cubic Li₄I₃Cl in Pm3̄m, cubic by PET-OMAD-S (machine-learned potential) (remark: doubtful: the cell and its end members may not have kept one structure) → energy of mixing ΔE_mix (reference states: LiCl and LiI, both in space group Fm3̄m) 52.33 meV per atom